DFT results

Task: estimate the hybrid DFT (HSE06) result for Ba2ZrSe2S2 in I4/mmm.
Answer: mean atomic volume 29.1 Å³ per atom

Q: What does DFT (r2SCAN) give for Ta3FeCa3RbO13 in P21, no. 4?
A: The mean atomic volume is 13.2 Å³ per atom.

Task: estimate the r2SCAN+U+rVV10 result for silver cobalt oxide (AgCoO2) in P63/mmc, no. 194.
Answer: mean atomic volume 10.8 Å³ per atom

Q: What does r2SCAN+rVV10 give for Rb2LiNbTe4 in Fddd?
A: The mean atomic volume is 37.8 Å³ per atom.